RPBE predicts that orthorhombic copper germanide (cell chosen so that a < b) (remark: not checked against measurements) has a ballistic-limit conductance per cross-sectional area, current crossing the (111) plane of 0.746 ×10¹⁵ S/m² and a ballistic conductance per area, mean over all planes of 0.740 ×10¹⁵ S/m². rev-vdW-DF2 predicts that the reaction Al(CH2CHCH2)(N(CH3)2)2* → Al(N(CH3)2)2* + CH2CHCH2* on Al/Ir-terminated IrAl(110) (remark: this method missed its lab check) has an intrinsic activation energy of the surface step, from the adsorbed reactant of 0.60 eV and an E_TS − E(gas-phase reactant) of -2.99 eV. PBEsol predicts that Si on Ga's site in alpha-Ga2O3 (R-3c) (charge +1) has a d(Si–O) for the 3 closest O atoms of 1.78 Å, a harmonic silicon–oxygen stretch constant for the 3 closest oxygen atoms of 5.9 eV/Å², an interatomic distance r between Si and its 4th–6th closest O atoms of 1.90 Å and a k_stretch(Si–O) for the 4th–6th nearest O of 0.8 eV/Å². RPBE//rev-vdW-DF2 predicts that SiH₃ on the (110) surface of molybdenum precovered with 10.7 silicon atoms per nm² (supercell area of 1.12 nm²) (remark: the same calculation in rev-vdW-DF2 missed its lab check on clean surfaces) has a ΔE_f [SiH₄(g)/H₂(g) reference] of -0.43 eV and a change in E_ads with respect to the pristine surface (positive = less strongly bound) of 1.17 eV. PW6B95-D3(BJ)//ωB97X-D3(BJ) predicts that the homogeneous gas reaction in which Ru(CO)₃ oxidatively adds H₂O to afford RuH(OH)(CO)₃ (remark: the same calculation in ωB97M-V missed its lab check on activation energies) has a H(TS) − H(separated reactants) at 298 K on the singlet (S = 0) surface of -2.4 kJ mol⁻¹. r²SCAN+rVV10 predicts that AlN (wurtzite), B content 8.33% and Gd content 8.33% of cation sites (fully relaxed, single Al₄₀B₄Gd₄N₄₈ SQS) has a low-frequency dielectric constant for E ⊥ c, clamped cell of 9.48 and a static dielectric constant parallel to c at constant strain, ε_∥^S of 10.86. HSE06-D3(BJ)//r²SCAN+rVV10 gives the reaction F* + BuSH → SBu* + HF (BuSH = butanethiol) on amorphous Si3N4 with 4.3 F and 4.3 NH per nm² (1.16 nm² cell) (remark: not checked against measurements; its edge-sharing tetrahedra may be unusually reactive; one patch of a glass that a learned potential made; the slab has a lower form) a reaction energy with the products still adsorbed, referenced to the separated reactants of 0.12 eV, an energy of the separated products relative to the separated reactants of 0.51 eV and an E_des of the gaseous product of 0.39 eV. ωB97M(2)//PBE0-D3(BJ) predicts that the gas-phase reaction Sb(OEt)3 + HF → SbF(OEt)2 + EtOH (remark: not checked against measurements; the reactants first form a complex; the barrier from the reactants' complex may be much higher) has a ΔH‡ (298 K), one step, relative to separated reactants of -11.8 kJ mol⁻¹. scalar-relativistic PBE0 predicts that the iron–rhenium neutral-atom pair in isolation (lowest potential curve found, separated-atom asymptote set to zero) (remark: not checked against measurements) has an energy relative to the separated atoms at R = 0.3 Å of 10653.5 eV, an energy relative to the separated atoms at R = 0.35 Å of 7053.3 eV, an energy relative to the separated atoms at R = 0.4 Å of 4765.9 eV, an energy relative to the separated atoms at R = 0.45 Å of 3318.6 eV, an energy relative to the separated atoms at R = 0.5 Å of 2376.5 eV and an energy relative to the separated atoms at R = 0.6 Å of 1279.3 eV. PBEsol ΔSCF on r²SCAN+rVV10 geometries predicts that a B atom (bonded to 3 Cl, and to O of the surface) of intact adsorbed BCl3 on Al₂O₃(0001) (α phase, clean surface) (surface coverage 0.73 nm⁻²) (remark: not checked against measurements; at best metastable, as a reacted form is lower; a bond of the surface opens) has a B 1s XPS peak shift in binding energy, referenced to B with 3 bonded Cl neighbours in BCl₃ vapour of -0.81 eV. RPBE gives off-center H on Si's site in ZrSi₂ (zirconium disilicide) (Cmcm) (Si site, Wyckoff 4c, nearest neighbor Si, d_NN = 2.39 Å) (remark: not checked against measurements) a defect formation energy relative to the lowest-energy H site at the Zr-rich limit where a native defect becomes spontaneous of 0.00 eV, a defect formation energy relative to the lowest-energy H site at the Si-rich limit where a native defect becomes spontaneous of 1.01 eV and an E_f − E_f,min for H sites at mid-range chemical potentials of 0.00 eV. PBE0-D3(BJ)/SMD//B3LYP-D4 with 12 explicit outer waters predicts that the reaction [In(H₂O)₆]³⁺ + C₄H₁₃N₃ ⇌ [In(C₄H₁₃N₃)(H₂O)₃]³⁺ + 3 H₂O in aqueous solution (ligand, in any protonation state: diethylenetriamine) (remark: the same calculation in ωB97M-V/SMD missed its lab check; the method's mean absolute error on like measurements is 2.2 log units) has a log K for binding at 25 °C of 16.8. B2GP-PLYP-D3(BJ)//ωB97X-D3(BJ) predicts that the BCl⁻ + I dissociation channel of electron attachment to an isolated BClI molecule (remark: not checked against measurements) has a thermochemical threshold at 0 K of 2.03 eV. DD-PBE0 on r²SCAN+rVV10 geometries predicts that rutile-phase TiO₂ with 1 magnesium substituted for titanium and 1 interstitial magnesium for every 8 formula units (lowest-energy config. found, stress σ = 0, s.g. P1) (remark: not checked against measurements) has a computed energy band gap of 4.3 eV. r²SCAN-D4/SMD//B3LYP-D4 predicts that aqueous-phase Si–N bond breaking by H₃PO₄ in silicon nitride modeled by the Si(NH₂)₂F-NHSiH₃ cluster (1 further explicit water, etchant at 1 mol/L, an alternative to the lowest path found, associative path) (remark: this method missed its lab check; ωB97M-V's Si-N barriers are far below those from measured etch rates) has a Gibbs energy of activation at 25 °C taken as the largest increase from the reactants or any preceding minimum of 43.1 kJ mol⁻¹. LDA gives t-phase ZrO₂ (space group P42/nmc) (coherent with the (111) plane of the polar phase at -3% biaxial strain, in its own most stable orientation) (remark: not checked against measurements) a tr(ε_∞)/3 of 5.53.